Computed values

crystal  space group  case  functional  cell length a [angstrom]  unit-cell parameter c [angstrom]  average nearest-neighbor distance at the 4-coordinate dopant site [angstrom]  lattice volume change on a per-atom basis [%]
Ga3InS2Se2  P3m1  In-site Sn, sublattice concentration 1/4  PBE+D3(BJ)  3.757  15.93  2.619  0.544